DFT results

formula & method & remark & exchange rate per path with a surface atom at 25 °C [s⁻¹] & exchange rate per path with a surface atom at 100 °C [s⁻¹] & exchange rate per path with a surface atom at 250 °C [s⁻¹] & exchange rate per path with a surface atom at 400 °C [s⁻¹] \\
\hline
lone Y ad-atom on Al(100) & transition-state theory on RPBE with r²SCAN+rVV10's prefactor & the same calculation in r2SCAN+rVV10 missed its lab check on barriers; the prefactor is assumed, and may be tenfold off & 1.1e+08 & 8.2e+08 & 8.2e+09 & 2.9e+10 \\
lone Ag adatom on a coherently strained 2 ML Ag overlayer on Mo(110) & transition-state theory on r²SCAN+rVV10 & not checked against measurements; a lower route may have been missed; the added element's arrangement is assumed; the prefactor is assumed, and may be tenfold off & 0.014 & 10 & 17000 & 1.1e+06 \\